Simulation summary

* PbMgZnSe3 in P3m1, trigonal: hybrid DFT (HSE06) calculated band gap 1.80 eV
* Nb2Cr3Mo in R-3m, rhombohedral: hybrid DFT (HSE06) calculated band gap 0.00 eV
* NbMoIr6 in P-6m2, hexagonal, +1.6% [1-100] uniaxial strain: DFT (PBEsol) (remark: doubtful: the average over energy may be far from the value at the Fermi level itself, and can even change the other way) density of states within about 0.2 eV of the Fermi energy 0.481 states/eV per atom
* ZrSn3S5Te3 in P3m1, trigonal, at 1.5 GPa: DFT-LDA density of states within about 0.4 eV of the Fermi energy 0.270 states/eV per atom
* Bi2Sb2STe5 in R3m, -1% uniaxial strain along [11-20]: r2SCAN+D3(BJ) volume 32.0 A^3/atom
* Mo3CAs in Cmcm, orthorhombic, (001)-plane biaxial strain: +1.5%: MACE-MPA-0 (machine-learned potential) energy relative to the unstrained structure 4.948 meV per atom, mean in-plane stress σ∥ (positive = tensile) 3.859 GPa
* Zr2SSe3 in Pmm2: r2SCAN+D3(BJ) formation energy -1.47 eV per atom
* HfO2 in Pbcn, +1.5% uniaxial strain along [001], other dimensions held: GLLB-SC calculated minimum direct band gap 7.854 eV [measured: unstrained HfO2 (phase not stated): smallest direct gap = 5.9 eV]